{"compound": "tetragonal titanium niobium nitride Ti4NbN5", "space_group": "I4/m", "method": "r2SCAN", "shear modulus G [GPa]": 192, "Young's modulus [GPa]": 475}
{"compound": "CaMg2Se3", "space_group": "P-3m1", "method": "r2SCAN+rVV10", "shear modulus G [GPa]": 41, "Young's modulus [GPa]": 102}
{"compound": "trigonal zirconium telluride Zr5Te6", "space_group": "P-3m1", "method": "r2SCAN+rVV10", "shear modulus G [GPa]": 47, "Young's modulus [GPa]": 118}
{"compound": "orthorhombic manganese aluminum carbide Mn3AlC", "space_group": "Pnma", "method": "r2SCAN", "shear modulus G [GPa]": 101, "Young's modulus [GPa]": 246}
{"compound": "hexagonal sodium copper selenide NaCuSe", "space_group": "P63/mmc", "method": "r2SCAN", "shear modulus G [GPa]": 24, "Young's modulus [GPa]": 61}
{"compound": "tetragonal titanium platinum silicide TiPt5Si", "space_group": "P4/mmm", "method": "PBEsol", "shear modulus G [GPa]": 109, "Young's modulus [GPa]": 285}
{"compound": "NaPd3", "space_group": "Pm-3m", "method": "r2SCAN", "shear modulus G [GPa]": 37, "Young's modulus [GPa]": 101}
{"compound": "SrPtSb", "space_group": "P-6m2", "method": "r2SCAN", "shear modulus G [GPa]": 28, "Young's modulus [GPa]": 73}